Calculated properties

With PBEsol ΔSCF on r2SCAN+rVV10 geometries, we obtain for a surface O atom (bonded to H and Si, and to Al of the adsorbate; 0.2 Å above the adsorbate-free surface's top heavy atom) beside the adsorbed product of the step O-SiMe3* + Al2Me6 → O-Al2Me5* + SiMe4 (earlier: SiMe3(NMe2) binds at O-H and loses NMe2 as HNMe2) on (101)-oriented α-cristobalite SiO₂ with a single-silanol surface concentration of 4.9 × 10¹⁴ cm⁻² (coverage 0.61 per nm²) (remark: its lab check passed, but had no case like this; the product may have lower forms) an O 1s core-electron binding energy (CEBE) from the adsorbate-free substrate's vacuum level on a scale anchored to one measured line of 539.94 eV and an O 1s binding energy shift relative to the substrate peak of 2.00 eV.